First-principles data

Calculations on SmMn2O5 in Pbam with r2SCAN+U yield a crystal density of 6.22 g/cm^3 and an energy above the lowest-energy combination of other phases of -81 meV atom⁻¹. As measured, it has a density of 6.25 g/cm³ (X-ray).

Calculations on Ni6GeO8 in Fm-3m with r2SCAN+U yield a crystal density of 6.31 g/cm^3 and an energy above the lowest-energy combination of other phases of 10 meV atom⁻¹.